First-principles data

Crystal	Case	Theory	Remark	Common logarithm of the forward reaction rate coefficient (per second, from the adsorbed state) at 400 °C
non-crystalline Al2O3 with 7.2 surface OH groups per square nanometer	reaction O-[C5H10F3Si]* + MoO2Cl2 → O-MoOCl2(O[C5H10F3Si])* at a full inhibitor layer of (dimethylamino)dimethyl(3,3,3-trifluoropropyl)silane (bound by SiMe2(C2H4CF3)(NMe2) + H* → SiC5H10F3* + C2H7N; 1.8 per nm²), 1.11 nm² supercell, gas pressure 10 Pa	transition-state theory on ωB97M-V//r2SCAN+rVV10	not checked against measurements; one patch of a glass that a learned potential made; the slab has a lower form; with estimated vibrations	3.2